formula, space group, functional, result
Rb2LiMoCl6, P-6m2, r2SCAN+U+rVV10, ΔH_f -1.9 eV atom⁻¹
Ni3 O6 Te1, Cc, r2SCAN+U, ρ 6.01 g/cm^3
half-Heusler MgCuSb, F-43m, r²SCAN, magnetic moment 0.0 μB/atom
Rb2Na4O3, P-3m1, r2SCAN+rVV10, elastic shear modulus 14 GPa; Young's modulus E 35 GPa